Calculated properties

PBE predicts that neutral sulfur on the tungsten site in trigonal WTaS3Se [P3m1, trigonal] (24-atom host supercell, chemical potentials taken from the elemental phases) (remark: doubtful: it includes the strain energy of another functional's geometry) has a formation enthalpy of 5.4 eV.
PBEsol gives a neutral niobium vacancy in tetragonal TaNbTe8 [P422, tetragonal] (40-atom host supercell, chemical potentials taken from the elemental phases) a formation enthalpy of 2.3 eV.
rev-vdW-DF2 predicts that the neutral copper interstitial in Zn2SiO4 phase II (28-atom host supercell, chemical potentials taken from the elemental phases) (remark: doubtful: it includes the strain energy of another functional's geometry) has a formation enthalpy of 3.6 eV.
optB86b-vdW predicts that the neutral hydrogen interstitial in FeB-type TiSi (Si-rich environment, 32 atoms per supercell) (remark: doubtful: it includes the strain energy of another functional's geometry) has a formation enthalpy of 0.2 eV.
r2SCAN predicts that a neutral Cu-on-Sn antisite in Cu3Sn [P63/mmc] (24-atom cell, Cu-rich) has a formation enthalpy of 0.4 eV.
SevenNet-l3i5 (machine-learned potential) gives a neutral Sb vacancy in K2Sb2ZrS6 [P-3] (33-atom cell, from the pure elements) a formation enthalpy of 2.2 eV.
PBEsol predicts that the neutral copper interstitial in cubic Rb3NaMg4F12 [Im-3m, cubic] (40-atom host supercell, chemical potentials taken from the elemental phases) (remark: doubtful: it includes the strain energy of another functional's geometry) has a formation enthalpy of 4.7 eV.
MACE-MPA-0 (machine-learned potential) predicts that a neutral silicon vacancy (next to 1 Mo, 5 Si, 2 Ta and 2 W) in monoclinic TaW2MoSi8 [P2/m, monoclinic] (24-atom host supercell, chemical potentials taken from the elemental phases) has a formation enthalpy of 2.0 eV.
PET-OMat-S (machine-learned potential) gives neutral arsenic on the gallium site in zinc-blende GaAs [F-43m, cubic] (Ga-rich environment, 32 atoms per supercell) a formation enthalpy of 2.5 eV.
LDA predicts that a neutral boron vacancy in AlB2-type TiB2 [P6/mmm, hexagonal] (B-rich environment, 24 atoms per supercell) (remark: doubtful: it includes the strain energy of another functional's geometry) has a formation enthalpy of 4.0 eV.
PBEsol predicts that the neutral gallium self-interstitial in monoclinic In2Ga3Sb5 [Cm, monoclinic] (30-atom host supercell, chemical potentials taken from the elemental phases) (remark: doubtful: it relaxed to a cell whose proportions differ from the given one's by over 8%) has a formation enthalpy of 1.3 eV.
PBE gives a neutral In vacancy in InGaN2 [P3m1] (under -1% of biaxial strain in the (0001) plane (on the ordered crystal's own axes), 36-atom cell, from the pure elements) a formation enthalpy of 5.5 eV.
r2SCAN predicts that the neutral oxygen interstitial in trigonal Mg2ZnSTe2 [P3m1, trigonal] (24-atom host supercell, chemical potentials taken from the elemental phases) (remark: doubtful: a reported test of magnetic order or of stability may not show what is said of it) has a formation enthalpy of -2.3 eV.
SevenNet-0 (machine-learned potential) gives a neutral aluminum vacancy in cubic Al3InN4 [Pm-3m, cubic] (32-atom host supercell, chemical potentials taken from the elemental phases) a formation enthalpy of 5.1 eV.
PBEsol gives the neutral oxygen interstitial in tetragonal Hf8N5 [P-4m2, tetragonal] (Hf-rich environment, 26 atoms per supercell) a formation enthalpy of -4.8 eV.
PET-OMAD-S (machine-learned potential) gives a neutral antimony vacancy (next to 3 Ga and 1 In) in trigonal In2GaSb3 [P3m1, trigonal] (24-atom host supercell, chemical potentials taken from the elemental phases) a formation enthalpy of 2.4 eV.